DFT results

Crystal, Symmetry, Theory, Zero-frequency electronic refractive index, ion-clamped dielectric constant, Refractive index at a wavelength of 589 nm, Long-wavelength birefringence, Refractive-index anisotropy at 589 nm, Direct absorption edge (α = 1 μm⁻¹) [eV]
Ag3VO4, Pmn21, r2SCAN shifted to the HSE06 gap, 2.20, 4.86, 2.32, 0.011, 0.021, 2.97